iPrOH adsorbed on fluorinated monoclinic HfO2(-111), with 18.3 F per nm², coverage 0.76 per nm², intact | r2SCAN+rVV10 (remark: the surface is metastable, as it has a lower form; a bond of the surface opens) | shortest bond from adsorbate O to surface Hf: 2.21 Å | shortest hydrogen bond (O-H···F, from the adsorbate's H to the acceptor): 1.62 Å | largest change in C-O bond length on adsorption: 0.053 Å | largest change in O-H bond length on adsorption: 0.020 Å | largest change in C-H bond length on adsorption: -0.013 Å